Computed values

* molybdenum vanadium rhenium telluride Mo₂VReTe₈ in Pmm2, point defect Br_Te (next to 2 Mo and 1 Re), 6.25% Br: HSE06 (remark: doubtful) net spin moment of the cell 0.898 μB, largest spin moment on one atom 1.639 μB
* cesium potassium iridium fluoride Cs₂KIrF₆ in Fm3̄m, point defect Pb_Ir, 1 in 4: rMS-RPBEl net spin moment of the cell 1 μB, largest spin moment on one atom 0.391 μB
* Ga₇P₃As₄ in Imm2, neutral point defect V_As (site 1 of 4), 28-atom cell: LDA (remark: doubtful) net spin moment of the cell 0.000 μB, largest spin moment on one atom 0.000 μB
* ScOF in Pnma, point defect N_O, 1 in 16: r²SCAN+rVV10 net spin moment of the cell 1 μB, largest spin moment on one atom 0.736 μB